Computed values

YCd2AsO6 (R3) | HSE06 hybrid DFT | lowest zone-center optical phonon frequency (negative if imaginary) 83.32 cm⁻¹
LaFeF6 (Fm-3m), -1.6% biaxial strain in the (110) plane | CAM-B3LYP | lowest zone-center optical phonon frequency (negative if imaginary) -52.29 cm⁻¹